{"formula": "AgZn2AlTe4", "sg": "I-4", "xc": "G0W0 from r2SCAN", "calculated G0W0 band gap [eV]": 2.13}
{"formula": "BeCN2", "sg": "#119", "xc": "G0W0 from r2SCAN", "calculated G0W0 band gap [eV]": 6.54}
{"formula": "chalcopyrite SnMgAs2", "case": "atoms: as cut", "xc": "G0W0 from r2SCAN", "calculated G0W0 band gap [eV]": 1.49}
{"formula": "HoNaTe2", "sg": "#166", "xc": "G0W0 from r2SCAN", "remark": "4f levels left out", "calculated G0W0 band gap [eV]": 2.43}